DFT results

V4W3Mn (space group P4/mmm), (110) slab, 8.5 Å thick film | PBEsol | vacuum work function 4.84 eV
Ti4Rh8Ni3Pd (space group I4/mmm) | BEEF-vdW | N(E) within ~0.4 eV of E_F 0.938 states/eV per atom